Computed values

Within r2SCAN ΔSCF on r2SCAN+rVV10 geometries, a surface Ir atom (bonded to O and 9 Ir, and to Si of the adsorbate; 1.2 Å below the adsorbate-free surface's top heavy atom) beside intact adsorbed SiHCl3 on O-covered Ir(111) (0.25 ML, fcc sites, 2×2) (adsorbed at a surface density of 0.98 × 10¹⁴ per cm²) (remark: its lab check passed, but had no case like this; partly dissociated, with a bond stretched by over 18%; at best metastable, as a reacted form is lower) is found to have a core-level Ir 4f7/2 binding energy (from the Fermi level, calibrated to one measured line) of 60.68 eV, a core-level Ir 4f7/2 binding-energy shift (relative to the substrate's own line) of -0.12 eV, an initial-state part of the Ir 4f7/2 shift (relative to the substrate's own line) of -0.31 eV and a final-state (screening) part of the Ir 4f7/2 shift (relative to the substrate's own line) of 0.19 eV.